DFT results

At the DFT (r2SCAN) level, C on N's site with added H near the interface of Si3N4 on the polar faces of GaN (3.9 Å into the GaN from its (0001) gallium-face interface with Si<sub>3</sub>N<sub>4</sub> (interface 1)) (remark: one site in one model; not checked against measurements) shows an E<sub>bind</sub>(H) referenced to H interstitial 4.9 Å deep in GaN, E<sub>F</sub> at valence-band maximum of GaN, positive for binding of 0.07 eV, a binding energy (positive if bound) relative to interstitial H 4.9 Å into the GaN, Fermi level at mid-gap of GaN of 0.58 eV and a H trapping energy relative to the H interstitial 4.9 Å into GaN (positive = bound), E<sub>F</sub> = E<sub>C</sub> of GaN of 0.58 eV.